At the rVV10 level, Ag₆Cu₃Al₂Sn₄ in C2/m shows a density of states within about 0.4 eV of the Fermi energy of 0.385 states/eV per atom.